Computed values

With GGA-PBEsol, we obtain for ordered BaSn₀.₇₅Ge₂.₂₅ in Cm (+1.6% axial strain along [001] at fixed cross-section) a N(E) within ~0.4 eV of E_F of 0.434 states/eV per atom, a strain-induced change in total energy of 1.770 meV atom⁻¹ and a stress along the uniaxial loading direction (positive for tension) of 1.331 GPa. With rMS-RPBEl, we obtain for VMo₂Mn₆Si₃ in C2/m a N(E) within ~0.4 eV of E_F of 0.713 states/eV per atom. Calculations on HfZn₃AlGa₂ in C2/m (C2/m configuration, 67% heteroatomic pairs) with r²SCAN yield a N(E) within ~0.4 eV of E_F of 0.264 states/eV per atom. Calculations on MgZrRuRh in P-42m with GGA-PBEsol yield a N(E) within ~0.4 eV of E_F of 0.520 states/eV per atom, a G_Hill of 74.07 GPa, a Young's modulus E in the Hill approximation of 193.0 GPa, a maximum zone-centre vibrational frequency of the computational cell of 331.2 cm-1, a Poisson's ratio from the Hill-averaged bulk and shear moduli of 0.303 and a speed of sound (longitudinal, polycrystalline) of 5.581 km/s. With optPBE-vdW, we obtain for Hf6MnAsP in P-6 (spins alternating (0001) planes) a N(E) within ~0.4 eV of E_F of 0.828 states/eV per atom. With TM, we obtain for TlInSn₂Bi₂ in Pm (remark: doubtful) a N(E) within ~0.4 eV of E_F of 0.487 states/eV per atom. Calculations on MgAg2SiTeSe3 in Cc with TASK yield a N(E) within ~0.4 eV of E_F of 0.346 states/eV per atom. Calculations on Nb₂MnPt₉ in P4/mmm with OFR2 yield a N(E) within ~0.4 eV of E_F of 0.552 states/eV per atom, a spin polarization near E_F of 1.17 % and a largest local spin magnetic moment μ_spin of 4.107 Bohr magnetons. With r²SCAN, we obtain for CoPtPd6Si8 in Pm a N(E) within ~0.4 eV of E_F of 0.251 states/eV per atom. Calculations on TiRhP in Pnma (in the ZrRhP lattice) with HSE06 yield a N(E) within ~0.4 eV of E_F of 0.236 states/eV per atom. With GGA-PBEsol, we obtain for Pt₂NiZn in I4/mmm (ferromagnetic) (remark: doubtful: the average over energy may be far from the value at the Fermi level itself, and can even change the other way) a N(E) within ~0.4 eV of E_F of 0.915 states/eV per atom. Calculations on LuSe₅ in Cmcm (biaxial ε_∥ = +1.5%, (010) plane) with TM yield a N(E) within ~0.4 eV of E_F of 0.543 states/eV per atom. Calculations on Ca5Ga2P4 in Cmce (at 8 GPa) with GGA-PBEsol yield a N(E) within ~0.4 eV of E_F of 0.228 states/eV per atom. Calculations on copper chromate in Cmcm (+1.6% axial strain along [100] at fixed cross-section) with r²SCAN (remark: doubtful: this method may have relaxed the cell to another structure than the given one) yield a N(E) within ~0.4 eV of E_F of 0.286 states/eV per atom. Calculations on CoPt₇Ge₄ in Pm (biaxial ε_∥ = +3%, (001) plane) with GGA-PBEsol yield a N(E) within ~0.4 eV of E_F of 0.412 states/eV per atom, a strain-induced change in total energy of 14.83 meV atom⁻¹ and a mean in-plane stress σ_∥ (positive = tensile) of 5.290 GPa. With r2SCAN+SOC, we obtain for TiNb₁₁ in Cmmm a N(E) within ~0.4 eV of E_F of 1.415 states/eV per atom. With r²SCAN, we obtain for ordered Sr₀.₅Ca₀.₅MgCu₂ in P4/mmm a N(E) within ~0.4 eV of E_F of 0.412 states/eV per atom. Calculations on SrCaCoMoO₆ in I4̄ with r²SCAN yield a N(E) within ~0.4 eV of E_F of 0.179 states/eV per atom and a largest local spin magnetic moment μ_spin of 2.673 Bohr magnetons. Calculations on Ir₃Cd₇ in Im3̄m (biaxial ε_∥ = -1.5%, (111) plane) with r²SCAN yield a N(E) within ~0.4 eV of E_F of 0.469 states/eV per atom, a strain-induced change in total energy of 2.775 meV atom⁻¹ and a mean in-plane stress σ_∥ (positive = tensile) of -1.305 GPa. With GAM, we obtain for Mg₂ScNi₉ in R3̄m a N(E) within ~0.4 eV of E_F of 1.029 states/eV per atom, a spin polarization near E_F of -40.59 % and a largest local spin magnetic moment μ_spin of 0.372 Bohr magnetons. With GGA-PBEsol, we obtain for Co₅AuAgIn₅ in Cm a N(E) within ~0.4 eV of E_F of 0.898 states/eV per atom and a spin polarization near E_F of -52.88 %. Calculations on IrAl₂BiO₈ in Cmmm (in the IrIn₂BiO₈ lattice) with TM yield a N(E) within ~0.4 eV of E_F of 0.227 states/eV per atom, a spin polarization near E_F of -14.19 % and a largest local spin magnetic moment μ_spin of 0.979 Bohr magnetons. Calculations on WTiMo₂O₈ in Cm with TM yield a N(E) within ~0.4 eV of E_F of 0.361 states/eV per atom. With LDA (VWN), we obtain for YRu₃AlSn in P6̄m2 a N(E) within ~0.4 eV of E_F of 1.135 states/eV per atom.